Simulation summary

When hexagonal PtCaP(11-20) (P-6m2, no. 187) (22.1 Å thick film) is calculated with vdW-DF (remark: doubtful: it includes the strain energy of another functional's geometry), the surface energy is 1.14 J/m². We ran GGA-PBEsol on orthorhombic In3NP2(110) (Cmc21, no. 36) (11.5 Å thick film) and found that its surface energy is 0.59 J/m². We ran r2SCAN+SOC on rock-salt neptunium monotelluride(110) (10.8 Å thick film) (remark: doubtful: it includes the strain energy of another functional's geometry) and found that its surface energy is 0.45 J/m². When tetragonal SnBa4P(101) (P4/mmm, no. 123) (13.7 Å thick film) is calculated with HSE (remark: doubtful: it includes the strain energy of another functional's geometry), the surface energy is 0.33 J/m². We ran HSE on the (100) surface of Cd5SSe4 (I-4m2) (8.5 Å film) and found that its surface energy is 0.32 J/m². We ran HSE on tetragonal Co2YSi2(100) (I4/mmm, no. 139) (11.5 Å thick film) (remark: doubtful: it includes the strain energy of another functional's geometry) and found that its surface energy is 2.49 J/m². We ran MACE-MPA-0 (machine-learned potential) on tetragonal AgZrHfMg(110) (P4mm, no. 99) (11.1 Å thick film) and found that its surface energy is 1.30 J/m². We ran PET-MAD-S 1.6 (machine-learned potential) on orthorhombic NiVGe(110) (Pnma, no. 62) (7.7 Å thick film) and found that its surface energy is 2.24 J/m².